{"formula": "clean tungsten (110) surface", "case": "reaction MoCl5 → MoCl4* + Cl* at a full inhibitor layer of acetylacetone (enol) (bound by Hacac → C5H7O2* + ½ H2; 2.7 per nm²), at a gas pressure of 10 Pa, in a 1.48 nm² simulation cell", "xc": "transition-state theory on rev-vdW-DF2//r2SCAN+rVV10", "remark": "not checked against measurements; an unconfirmed saddle; other bonds change too; the inhibitors move aside, over an unknown barrier; with estimated vibrations", "log10(k/s⁻¹) from the adsorbed state at 400 °C": 7.2}
{"formula": "Si(100)-(2×1) surface with one OH and one H per dimer and all OH groups aligned on one side of the row", "case": "reaction Si-H* + Ru(EtCp)2 → Si-Ru(EtCp)* + EtCpH (Ru(EtCp)2 = bis(ethylcyclopentadienyl)ruthenium) at a full inhibitor layer of (dimethylamino)trimethylsilane (bound by SiMe3(NMe2) + H* → SiC3H9* + C2H7N; 3.4 per nm²), at a gas pressure of 10 Pa, in a 1.18 nm² simulation cell", "xc": "transition-state theory on rev-vdW-DF2//r2SCAN+rVV10", "remark": "not checked against measurements; crowded by its periodic images; from a constrained structure, not a true saddle; with estimated vibrations", "log10(k/s⁻¹) from the adsorbed state at 250 °C": -63.0}
{"formula": "a-Si3N4 with an areal density of 4.3 per nm² for NH2 and 4.3 per nm² for NH", "case": "reaction [CHO2]* + MoO2Cl2 → Cl* + [CHO2]MoO2Cl at a full inhibitor layer of HCOOH (bound by HCOOH + NH2* → CHO2* + NH3; 4.3 per nm²), less one molecule per cell,, at a gas pressure of 10 Pa, in a 1.16 nm² simulation cell", "xc": "transition-state theory on ωB97M-V//r2SCAN+rVV10", "remark": "not checked against measurements; an unconfirmed saddle; its edge-sharing tetrahedra may be unusually reactive; one patch of a glass that a learned potential made; the slab has a lower form; with estimated vibrations", "log10(k/s⁻¹) from the adsorbed state at 400 °C": -0.9}
{"formula": "clean copper (111) surface", "case": "reaction [C5H4N]* + Hf(OtBu)4 → OtBu* + [C5H4N]Hf(OtBu)3* (Hf(OtBu)4 = tetrakis(tert-butoxo)hafnium) at a full inhibitor layer of pyridine (bound by pyridine → C5H4N* + ½ H2; 4.7 per nm²), less one molecule per cell,, at a gas pressure of 10 Pa, in a 1.48 nm² simulation cell", "xc": "transition-state theory on optB88-vdW//r2SCAN+rVV10", "remark": "not checked against measurements; a surface atom is drawn up, over an unknown barrier; from a constrained structure, not a true saddle; with estimated vibrations", "log10(k/s⁻¹) from the adsorbed state at 250 °C": -14.2}
{"formula": "amorphous HfO2 with 6.7 OH per nm²", "case": "reaction ethanedithiol → C2H5S2* + H* (by S-H scission; ethanedithiol = 1,2-ethanedithiol), 1.19 nm² cell, gas at 10 Pa", "xc": "transition-state theory on optB88-vdW//r2SCAN+rVV10", "remark": "r2SCAN+rVV10 missed its lab check on sticking probabilities; one patch of a glass that a learned potential made; with estimated vibrations", "log10(k/s⁻¹) from the adsorbed state at 250 °C": 9.5}
{"formula": "clean ruthenium (0001) surface", "case": "reaction Ru(PhEt)(Et-chd) → Ru(PhEt)* + Et-chd* (Ru(PhEt)(Et-chd) = (1-ethyl-1,4-cyclohexadiene)(ethylbenzene)ruthenium) at a full inhibitor layer of acetylacetone (enol) (bound by Hacac → C5H7O2* + ½ H2; 2.5 per nm²), less one molecule per cell,, at a gas pressure of 10 Pa, in a 1.57 nm² simulation cell", "xc": "transition-state theory on rev-vdW-DF2//r2SCAN+rVV10", "remark": "not checked against measurements; from a constrained structure, not a true saddle; the inhibitors move aside, over an unknown barrier; with estimated vibrations", "log10(k/s⁻¹) from the adsorbed state at 250 °C": -10.2}
{"formula": "OH-terminated amorphous SiO2 (4.1 OH nm⁻²)", "case": "reaction O-[C6H15Si]* + HfCl4 → O-HfCl3* + [C6H15Si]Cl at a full inhibitor layer of butyl(dimethylamino)dimethylsilane (bound by SiMe2(nBu)(NMe2) + H* → SiC6H15* + C2H7N; 2.1 per nm²), less one molecule per cell,, at a gas pressure of 10 Pa, in a 1.45 nm² simulation cell", "xc": "transition-state theory on optB88-vdW//r2SCAN+rVV10", "remark": "not checked against measurements; one patch of a glass that a learned potential made; the slab has a lower form; with estimated vibrations", "log10(k/s⁻¹) from the adsorbed state at 250 °C": -2.1}
{"formula": "OH-terminated amorphous TiO2 (4.1 OH nm⁻²)", "case": "reaction MoCl5 → MoCl4* + Cl* at a full inhibitor layer of 3-hexyne (bound by hexyne + H* → C6H11*; 2.7 per nm²), at a gas pressure of 10 Pa, in a 1.46 nm² simulation cell", "xc": "transition-state theory on rev-vdW-DF2//r2SCAN+rVV10", "remark": "not checked against measurements; from a constrained structure, not a true saddle; one patch of a glass that a learned potential made; with estimated vibrations", "log10(k/s⁻¹) from the adsorbed state at 400 °C": 6.6}
{"formula": "hydroxylated monoclinic ZrO2(-111) with 4.5 bridging OH nm⁻²", "case": "reaction O-[C3H9Si]* + Hf(NMe2)4 → O-Hf(NMe2)3* + [C3H9Si]NMe2 (Hf(NMe2)4 = tetrakis(dimethylamido)hafnium) at a full inhibitor layer of (dimethylamino)trimethylsilane (bound by SiMe3(NMe2) + H* → SiC3H9* + C2H7N; 3.0 per nm²), less one molecule per cell,, at a gas pressure of 10 Pa, in a 1.33 nm² simulation cell", "xc": "transition-state theory on optB88-vdW//r2SCAN+rVV10", "remark": "not checked against measurements; from a constrained structure, not a true saddle; with estimated vibrations", "log10(k/s⁻¹) from the adsorbed state at 250 °C": -5.6}
{"formula": "amorphous Ta2O5 with 4.7 OH per nm²", "case": "reaction Ru(C6H6)(chd) → Ru(C6H6)* + chd (Ru(C6H6)(chd) = (benzene)(1,3-cyclohexadiene)ruthenium), 1.27 nm² cell, gas at 10 Pa", "xc": "transition-state theory on HSE06-D3(BJ)//r2SCAN+rVV10", "remark": "r2SCAN+rVV10 missed its lab check on sticking probabilities; a lower path may exist; one patch of a glass that a learned potential made; the saddle may be that of another motion; the slab has a lower form; with estimated vibrations", "log10(k/s⁻¹) from the adsorbed state at 250 °C": -10.5}
{"formula": "OH-terminated amorphous Al2O3 (7.2 OH nm⁻²)", "case": "reaction Ru(tmm)(CO)3 → Ru(tmm)(CO)2* + CO (Ru(tmm)(CO)3 = tricarbonyl(trimethylenemethane)ruthenium) at a full inhibitor layer of butylphosphonic acid (bound by BuPO3H2 + OH* → PC4H10O3* + H2O; 5.4 per nm²), at a gas pressure of 10 Pa, in a 1.11 nm² simulation cell", "xc": "transition-state theory on optB88-vdW//r2SCAN+rVV10", "remark": "not checked against measurements; a structure isn't fully relaxed; a surface atom is drawn up, over an unknown barrier; from a constrained structure, not a true saddle; one patch of a glass that a learned potential made; the reference layer relaxed to a lower form; the slab has a lower form; with estimated vibrations", "log10(k/s⁻¹) from the adsorbed state at 250 °C": -138.7}
{"formula": "amorphous Si2N2O surface terminated with 1.7 NH2, 3.4 OH and 3.4 NH groups per nm²", "case": "reaction Ru(tmm)(CO)3 → RuC7H6O3* (in which the surface's Si-N bond parts; Ru(tmm)(CO)3 = tricarbonyl(trimethylenemethane)ruthenium), at a gas pressure of 10 Pa, in a 1.18 nm² simulation cell", "xc": "transition-state theory on rev-vdW-DF2//r2SCAN+rVV10", "remark": "this method missed its lab check on sticking probabilities; its edge-sharing tetrahedra may be unusually reactive; one patch of a glass that a learned potential made; the slab has a lower form; with estimated vibrations", "log10(k/s⁻¹) from the adsorbed state at 250 °C": -7.1}
{"formula": "amorphous WO3 with 4.1 OH per nm² (a model of tungsten's native oxide)", "case": "reaction O-H* + HfCp2Me2 → O-Hf(C5H5)Me2* + CpH (HfCp2Me2 = bis(cyclopentadienyl)dimethylhafnium), 1.46 nm² cell, gas at 10 Pa", "xc": "transition-state theory on HSE06-D3(BJ)//r2SCAN+rVV10", "remark": "r2SCAN+rVV10 missed its lab check on sticking probabilities; a higher saddle may lie on the way; an unconfirmed saddle; one patch of a glass that a learned potential made; with estimated vibrations", "log10(k/s⁻¹) from the adsorbed state at 250 °C": 2.7}
{"formula": "clean platinum (111) surface", "case": "reaction Ru(chd)(CO)3 → RuC9H8O3* (in which its Ru-C bond parts; Ru(chd)(CO)3 = tricarbonyl(1,3-cyclohexadiene)ruthenium), at a gas pressure of 10 Pa, in a 1.07 nm² simulation cell", "xc": "transition-state theory on rev-vdW-DF2//r2SCAN+rVV10", "remark": "this method missed its lab check on sticking probabilities; its electronic state is in doubt; the adsorbed molecule has a nearly broken bond; the saddle may be that of another motion; with estimated vibrations", "log10(k/s⁻¹) from the adsorbed state at 250 °C": -6.8}
{"formula": "Co native oxide surface model: wurtzite CoO(0001), 5.7 OH/nm², all bridging", "case": "reaction OH* + H2 → H* + H2O, at a gas pressure of 10 Pa, in a 1.40 nm² simulation cell", "xc": "transition-state theory on optB88-vdW//r2SCAN+rVV10", "remark": "r2SCAN+rVV10 missed its lab check on barriers; this method nearly closes the oxide's gap; with estimated vibrations", "log10(k/s⁻¹) from the adsorbed state at 250 °C": 8.2}
{"formula": "amorphous MoO3 slab with a surface OH density of 4.1 per nm², modeling the native oxide on molybdenum", "case": "reaction [C2H5O]* + MoCl5 → Cl* + [C2H5O]MoCl4 at a full inhibitor layer of ethanol (bound by EtOH + OH* → C2H5O* + H2O; 3.4 per nm²), less one molecule per cell,, at a gas pressure of 10 Pa, in a 1.46 nm² simulation cell", "xc": "transition-state theory on optB88-vdW//r2SCAN+rVV10", "remark": "not checked against measurements; one patch of a glass that a learned potential made; with estimated vibrations", "log10(k/s⁻¹) from the adsorbed state at 400 °C": 6.8}